Computed values

Within r²SCAN+rVV10, Ba<sub>2</sub>SrSnO in Imma, #74 is found to have an avg. Bader vol. (Ba) of 28.4 Å3, an avg. Bader vol. (Sr) of 21.7 Å3, an avg. Bader vol. (Sn) of 57.6 Å3 and an avg. Bader vol. (O) of 16.6 Å3.